Calculations on the etch step (*O)2Si(CH3)2 + H2O(g) → (*O)2Si(CH3)(OH) + CH4(g) (H2O replacing CH3) on a-SiO2 with a surface Si-CH3 concentration of 4.1 × 10¹⁴ cm⁻² (reacting Si: initial d(Si-O) = 1.64, 1.65 Å, d(Si-C) = 1.84, 1.85 Å, 1.85 Å bond broken, 1.45 nm² supercell) with transition-state theory on RPBE//r2SCAN+rVV10 (remark: r2SCAN+rVV10 missed its lab check on barriers; may include the release of crowding strain; one patch of a glass that a learned potential made; one site of one small amorphous model) yield a log₁₀[r(1 Torr, 25 °C)/s⁻¹] for reaction from the gas phase (r per free site) of -36.0, a log₁₀[r(1 Torr, 250 °C)/s⁻¹] for reaction from the gas phase (r per free site) of -19.7 and a log₁₀[r(1 Torr, 600 °C)/s⁻¹] for reaction from the gas phase (r per free site) of -10.9.
Calculations on the etch step (*Si)2(*SiCl)Si• + CHF3(g) → (*Si)2(*SiCl)SiF + CHF2(g) (the dangling bond taking F from CHF3) on Si(100)-(2×1):Cl with one Cl per dimer atom (1.18 nm² surface cell) with transition-state theory on HSE06-D3(BJ)//r2SCAN+rVV10 (remark: this method missed its lab check on barriers; its electronic state is in doubt; semilocal DFT tends to lower or remove radicals' barriers) yield a log₁₀[r(1 Torr, 25 °C)/s⁻¹] for reaction from the gas phase (r per free site) of -14.6, a log₁₀[r(1 Torr, 250 °C)/s⁻¹] for reaction from the gas phase (r per free site) of -7.1, a log₁₀[r(1 Torr, 600 °C)/s⁻¹] for reaction from the gas phase (r per free site) of -2.8, a log10(k/s⁻¹) for barrier crossing from the adsorbed state at 25 °C of -6.5 and a log10(k/s⁻¹) for barrier crossing from the adsorbed state at 250 °C of 1.8.
Calculations on the reaction SiH3Cl(g) → SiH2Cl* + H* (dissociative adsorption; SiH2Cl goes to the Ge atom and H to the Si atom) at the two atoms of one dimer (bare Si and bare Ge) on otherwise H-covered Si(001)-2×1 (2.36 nm² cell) with transition-state theory on rev-vdW-DF2//r2SCAN+rVV10 (remark: r2SCAN+rVV10 missed its lab check on barriers) yield a log10 of the gas-surface reaction rate in s⁻¹ per free site at a reactant gas pressure of 1 Torr and 400 °C of 2.4, a log10 of the gas-surface reaction rate in s⁻¹ per free site at a reactant gas pressure of 1 Torr and 600 °C of 2.3, a log10 of the gas-surface reaction rate in s⁻¹ per free site at a reactant gas pressure of 1 Torr and 800 °C of 2.2, a log10 of the gas-surface reaction rate in s⁻¹ per free site at a reactant gas pressure of 1 Torr and 1000 °C of 2.3, a log10(k/s⁻¹) from the adsorbed state at 400 °C of 10.5 and a log10(k/s⁻¹) from the adsorbed state at 600 °C of 10.9.